DFT results

Crystal; Space group; System; Method; Minimum P-N distance [angstrom]; off-centre distance of phosphorus from the closest ideal zirconium site (vacated) [angstrom]
ZrN; Fm-3m; P trapped at a vacancy of Zr, P next to 1 N; r2SCAN meta-GGA; 1.72; 0.96